HSE06 on r²SCAN geometries run on non-crystalline In-Zn oxide of metal composition In:Zn = 1:1, nearest metal to an H on metal at an O vacancy holding two H (charge 0) (remark: such values missed their lab check; a learned potential made the glass; some sites aren't minima in HSE06; some sites include a lasting rearrangement of the glass) finished: mean absolute ⁶⁷Zn quadrupolar coupling constant C_Q over 5 sites where that atom is Zn = 21.7 MHz, lowest absolute value of C_Q(⁶⁷Zn) across 5 Zn-occupied sites = 10.1 MHz, ⁶⁷Zn C_Q magnitude (max of 5 Zn sites) = 33.6 MHz, site-to-site variation in the absolute ⁶⁷Zn quadrupole coupling constant C_Q (1σ, 5 zinc sites) = 8.5 MHz
DD-RSH-CAM + a hydrogenic model with r²SCAN's band mass run on Ga3AlP4 in P-43m, C on P's site, an ordered alloy (remark: this method missed its lab check) finished: (0/-) level relative to the valence band maximum = 0.08 eV, (0/-) level's depth below the conduction band minimum = 2.30 eV
optB88-vdW//rev-vdW-DF2 run on atomic O adsorbed on Ir(211) precovered with 1.6 hfac per nm², 1.82 nm² cell, hfac: hexafluoroacetylacetonate (remark: the same calculation in rev-vdW-DF2 missed its lab check on clean surfaces) finished: formation energy relative to H2O(g) and H2(g) = 0.03 eV
DFT-r2SCAN run on VSi2 in P6222, C40 structure, in shear on (0001) along [-12-10], other stresses relaxed finished: true shear stress at a shear strain of 1.4% = 2.05 GPa, true shear stress at a shear strain of 3.5% = 5.10 GPa, true shear stress at a shear strain of 7% = 10.1 GPa, true shear stress at a shear strain of 10.5% = 14.9 GPa, true shear stress at a shear strain of 14% = 19.3 GPa, true shear stress at a shear strain of 17.5% = 22.7 GPa
DFT-r2SCAN run on cubic yttria in Ia-3, cubic, Ni substitutional on Y, charge +1, on the Y site with 6 O at 2.28 Å (remark: such values missed their lab check) finished: O 1s binding-energy shift from the defect-free crystal in the initial-state approximation (average of 6 atoms 2.0 Å from the defect center) = 0.84 eV
B3LYP-D4/C-PCM run on intermediate in the aqueous cleavage of the Si-Si bond of Si(SiH3)(OH)2-SiH3 (a cluster model of silicon) by HF2⁻, no further explicit waters, etchant at 1 mol/L, associative path; at this point: adduct finished: Si–Si(leaving group) distance = 2.359 Å, silicon–fluorine distance in the new bond = 1.798 Å, entering group–reaction centre–leaving group bond angle = 86 deg
DD-PBE0 on HSE06 geometries run on gallium nitride, pair made of an In substitutional on Ga and a N-site vacancy, charge +2, spin 1/2, about Cs symmetry, nucleus: Ga with 3 N at 1.88 to 1.89 Å, 3.32 Å from the atom with the most spin, mean of 2 alike (remark: rough, as it's sensitive to the k-mesh; the isotropic part lacks core polarization) finished: Fermi contact term for ⁶⁹Ga = -11.9 MHz, anisotropic part (A∥ − a_iso)/2 of the ⁶⁹Ga hyperfine interaction = 19.5 MHz
DFT-HSE06 run on V_N near the interfaces of SiO2 on polar-terminated Al0.25Ga0.75N, 0.7 Å into the Al0.25Ga0.75N from interface 2, the N face, (000-1), of Al0.25Ga0.75N against SiO2, at a site bonded to 1 Al + 2 Ga + 1 Si (remark: one site in one model; shallow levels aren't counted; the defect moves or rebonds away from this site; includes a wider rearrangement of the stack) finished: lowest-energy charge state with the Fermi level at the Al0.25Ga0.75N valence band edge = 3 e, thermodynamically stable charge state at EF = E_CBM in Al0.25Ga0.75N = 0.00 e
DFT-r2SCAN run on monoclinic zirconium dioxide in P21/c, monoclinic, C substitutional on O, on the O site with 3 Zr neighbours at a mean 2.09 Å, net spin 0 μB at charge +4 and 1 μB at charge +3 (remark: it has rearranged away from the named sites; such barriers missed their lab check, and real ones can be far lower) finished: Marcus barrier for conduction-band electron capture by the +4 charge state = 0.34 eV
PBEsol ΔSCF on r²SCAN+rVV10 geometries run on clean Ta(110), surface Ta atom (bonded to H and 10 Ta, and to F of the adsorbate; level with the adsorbate-free surface's top heavy atom) beside reacted HF (split into F (on Ta) and H (on Ta)), coverage 0.81 per nm² (remark: its lab check passed, but had no case like this; other products may be lower) finished: binding energy of the Ta 4f7/2 photoemission line (zero at the Fermi level, calibrated using one measured line) = 22.19 eV, Ta 4f7/2 core-level shift with respect to the substrate line = 0.62 eV
HSE06-D3(BJ)//r²SCAN+rVV10 run on clean m-WO3(001), etch step HF(g) → F (on 1 W) + H (on 1 O) (HF splitting its H-F bond, starting over W and O), 1.08 nm² cell (remark: not checked against measurements; the product is barely a minimum) finished: reaction energy with the separated reactants as the zero of energy = -0.31 eV
RPBE//rev-vdW-DF2 run on Al(CH3)3 adsorbed on Al-terminated RuAl(100) precovered with 13.0 F per nm², 1.07 nm² cell (remark: the same calculation in rev-vdW-DF2 missed its lab check on clean surfaces; the surface itself rearranges; the layer rearranges into a higher form than its reference, and a lower one may exist) finished: adsorption energy E_ads (negative = bound) = 0.11 eV
r²SCAN+rVV10 run on F-exchanged Ge(100)-(2×1):Cl (one Cl per dimer atom) with 4.7 Cl per nm² converted to F, 1.28 nm² cell (remark: this method missed its lab check on level shifts) finished: HOMO level of the slab's upper half relative to vacuum = -6.95 eV, E_CBM − E_vac for the slab's top half = -5.62 eV
PBEsol on HSE06 geometries run on gallium phosphide, Os substitutional on Ga, charge 0, spin 1/2, about C3v symmetry, nucleus: Os with 4 P at 2.27 to 2.30 Å, part of the defect and with the most spin finished: atomic spin population (Voronoi partitioning) = 0.376 electrons
HSE06 on r²SCAN geometries run on amorphous 4:2:3 indium-gallium-zinc oxide, O atom (bonded to 1 In, 1 Ga and 1 Zn; 2.75 Å from the defect) at an O vacancy with one H 3.5 Å away (charge -1; as H on metal; the missing O was bonded to 3 In and 1 Zn; the metals nearest to the vacant site are In at 1.9 Å, In at 2.2 Å, In at 2.2 Å, In at 2.4 Å and Zn at 2.9 Å) (remark: such values missed their lab check; a learned potential made the glass; it may ionize in a larger cell; metals trap two of the electrons, and in HSE06 such forms are almost never as stable as charge +1) finished: ¹⁷O quadrupolar coupling constant C_Q = 5.06 MHz
LAK with a full core hole on r²SCAN geometries run on amorphous InGaZnO4 of low density (5.24 g/cm³), O atom (of a hydroxyl; neighbours In at 2.13 Å (which has 5 O), In at 2.19 Å (6 O); H at 0.987 Å; 0.99 Å from the defect) at interstitial H (charge +1; as a hydroxyl; nearest metals In at 2.6 Å, In at 2.6 Å, In at 2.9 Å, Ga at 3.1 Å and In at 3.1 Å) (remark: such values missed their lab check; a learned potential made the glass) finished: defect-induced shift of the same atom's O K-edge onset = 1.84 eV, O K-edge absorption centroid shift relative to the same atom without the defect = 0.95 eV
DFT-r2SCAN run on non-crystalline In-Zn oxide of metal composition In:Zn = 1:5, O atom (bonded to 2 In and 2 Zn; 3.75 Å from the defect) at interstitial H (charge +1; as a hydroxyl; nearest metals Zn at 2.4 Å, Zn at 2.5 Å, Zn at 2.5 Å, Zn at 2.6 Å and In at 2.7 Å) (remark: such values missed their lab check; a learned potential made the glass) finished: ¹⁷O quadrupolar coupling constant C_Q = -2.59 MHz, asymmetry ηQ of the quadrupole coupling tensor = 0.24
LAK on r²SCAN geometries run on non-crystalline In-Zn oxide of metal composition In:Zn = 2:1, In atom (bonded to 5 O; 3.26 Å from the defect) at an O vacancy (charge +2; the missing O was bonded to 1 In and 3 Zn; nearest metals Zn at 1.8 Å, Zn at 2.0 Å, In at 2.7 Å, Zn at 2.7 Å and In at 3.3 Å) (remark: such values missed their lab check, which had only other elements; a learned potential made the glass) finished: ¹¹⁵In NMR quadrupolar coupling parameter C_Q = 258 MHz
DFT-r2SCAN run on amorphous Ga2O3 (a-Ga2O3), Ga atom (bonded to 4 O; 3.21 Å from the defect) at an O vacancy with one H 2.1 Å away (charge -1; as H on metal; the missing O was bonded to 3 Ga; the metals nearest to the vacant site are Ga at 1.4 Å, Ga at 1.6 Å, Ga at 2.2 Å, Ga at 3.2 Å and Ga at 3.6 Å) (remark: such values missed their lab check; a learned potential made the glass; metals trap two of the electrons) finished: ⁷¹Ga C_Q = 11.4 MHz, asymmetry ηQ of the quadrupole coupling tensor = 0.61
r²SCAN ΔSCF on r²SCAN+rVV10 geometries run on bare zinc-blende ZnS(110), N atom (bonded to 2 C, and to Zn of the surface) of intact adsorbed pyridine, coverage 0.82 per nm² (remark: not checked against measurements; less sure, as electrons probably drifted into a level that the hole pulls down) finished: core-level N 1s binding-energy shift relative to N bonded to 2 C in gaseous pyridine = 0.64 eV, final-state (screening) part of the N 1s shift (relative to N bonded to 2 C in gaseous pyridine) = -1.75 eV
DFT-HSE06 run on polar orthorhombic (Pca21) HfO2 with Mg on 3.12% of the cation sites and Ta on 6.25% of the cation sites, stress-free, one quasi-random Hf29Ta2MgO64 cell, single domain, axis 1 the long one and 3 along the polarization as counted from fluorite (remark: not checked against measurements) finished: piezo coefficient d33 = -1.7 pm/V, piezo coefficient d31 = -4.8 pm/V, piezo coefficient d32 = -1.4 pm/V, piezo coefficient d15 = -4.0 pm/V, piezo coefficient d24 = 5.5 pm/V, d33,f (clamped film, along c) = -3.27 pm/V
r²SCAN ΔSCF on r²SCAN+rVV10 geometries run on adsorbate-free hexagonal La2O3(0001), surface O atom (bonded to 4 La; 1.1 Å below the adsorbate-free surface's top heavy atom) beside reacted H2S (split into SH (on La) and H (on O)), coverage 0.83 per nm² (remark: its lab check passed, but had no case like this; the substrate's O line converged slowly; other products may be lower) finished: initial-state term of ΔEB(O 1s) relative to the substrate line = -0.34 eV
LAK on r²SCAN geometries run on amorphous 4:1:1 indium-gallium-zinc oxide, O atom (bonded to 2 In and 1 Ga; 2.38 Å from the defect) at interstitial H (charge -1; as a hydroxyl; nearest metals In at 2.6 Å, In at 2.7 Å, In at 2.7 Å, In at 2.7 Å and In at 2.7 Å) (remark: such values missed their lab check; a learned potential made the glass; the structure isn't a minimum in HSE06; it may ionize in a larger cell; metals trap two of the electrons, and in HSE06 such forms are almost never as stable as charge +1) finished: ¹⁷O quadrupolar coupling constant C_Q = 4.42 MHz
DD-PBE0 on HSE06 geometries run on gallium arsenide, W substitutional on Ga, charge +1, spin 1, about Td symmetry, nucleus: As with 4 Ga at 2.45 to 2.46 Å, 6.18 Å from the atom with the most spin, mean of 12 alike (remark: the isotropic part lacks core polarization) finished: isotropic part of the ⁷⁵As hyperfine interaction = 3.36 MHz, axial component T of the As-75 hyperfine tensor (A∥ = a_iso + 2T) = 0.44 MHz